| Formula | Space group | System | Functional | Remark | Result | measured |
|---|---|---|---|---|---|---|
| tetragonal Sr$_2$BiNbO$_6$ | P4/mmm | - | MACE-MPA-0 (machine-learned potential) | without LO-TO splitting | top optical phonon 680 cm⁻¹ | - |
| trigonal Pt$_7$Ge$_2$Si$_2$ | P3m1 | - | LDA | - | energy of formation -0.4 eV per atom | - |
| ReMoO6 | P4/mmm | at 2.5 GPa | PW91 | - | density of states within about 0.2 eV of the Fermi level 0.159 states/eV per atom | - |
| monoclinic GeSiN$_2$O | P2$_1$ | +0.75% isotropic strain within the (100) plane | GW (G₀W₀@PBEsol) | - | theoretical band gap 5.6 eV | - |
| CrSe2 | P63/mmc | - | LDA | doubtful: it includes the strain energy of another functional's geometry | energy relative to the octahedral (1T) structure -149.6 meV/atom | - |
| InGaO3 | R32 | - | HSE06@PBE | - | theoretical band gap 2.9 eV | InGaO3 (β-Ga2O3 type, C2/m): band gap 3.3 eV (approximate) |
| monoclinic Sr$_2$InTaO$_6$ | C2/m | (100) plane strained biaxially by +3%, remaining dimensions unchanged | PBE | - | energy relative to the unstrained cell 24.20 meV/atom; mean in-plane stress, positive in tension 8.792 GPa | - |
| monoclinic In$_3$AlN$_4$ | C2/m | under uniaxial strain of +1% in the [001] direction | GFN1-xTB (tight binding) | - | volume 13 Å³ per atom | - |
| TiSn$_2$Se$_6$ | - | nanosheet, +3% uniaxial strain along the shortest lattice vector | PBE | - | electron affinity 5.7 eV | - |
| Hg2AsBr | R3m, rhombohedral | - | LDA | - | lowest optical phonon at the zone centre (negative if imaginary) 16.85 cm⁻¹ | - |
| CsPbI2Br | Pmmm | started as Pmmm | r²SCAN | doubtful: it includes the strain energy of another functional's geometry | energy of formation -1.4 eV per atom | - |
| Cd5ZnO6 | P2/m | - | r²SCAN | - | volume 13 Å³ per atom | - |
| monoclinic YInAl$_2$N$_4$ | C2/m | - | GW (G₀W₀@PBEsol) | - | theoretical smallest direct gap 2.943 eV | - |
| monoclinic MnCoSb$_6$ | C2/m | - | PBEsol | - | lattice constant a 12.80 Å; lattice constant b 9.089 Å; lattice constant c 9.089 Å; density 7.455 g/cm³; mean distance to the nearest neighbour 2.520 Å; β of the conventional cell 134.6 ° | - |
| CaPd2As2 | I4/mmm | -4.5% biaxial strain in the (001) plane | PBEsol | doubtful | energy relative to the unstrained cell 28.53 meV/atom | - |
| trigonal Sr$_2$CaO$_3$ | P$\bar{3}$m1 | -1.2% isotropic strain within the (0001) plane | SevenNet-0 (machine-learned potential) | - | volume 16 Å³ per atom | - |